Task: estimate the a mean-field microkinetic model on RPBE//rev-vdW-DF2 (worse than guessing on published processes) result for thermal atomic layer deposition of molybdenum on molybdenum (110) by alternating exposures to first Mo((CH3)3CN)2(N(CH3)2)2 and then SiH4 (doses: 10 Pa for 2 s then 100 Pa for 10 s, with 5 s purges) (remark: this model missed its lab check; the model has no sink for the precursor's carbon, so any that stays limits growth; saturation is unsure, as dense layers rebuild the surface; no growth of Mo, with solid Si favoured; that may be false, as this functional puts deposition too far uphill).
Answer: net GPC (Mo, 100 °C) 0.00 atoms/nm², net GPC (Mo, 200 °C) 0.00 atoms/nm², net GPC (Mo, 300 °C) 0.00 atoms/nm² and net GPC (Mo, 400 °C) 0.00 atoms/nm²